When KLiPdAs2 (Cmcm, No. 63) is calculated with r2SCAN+rVV10, the frequency of the lowest-lying optic mode at the zone centre is 62 1/cm and the highest Γ-point phonon frequency including LO–TO splitting is 317 1/cm.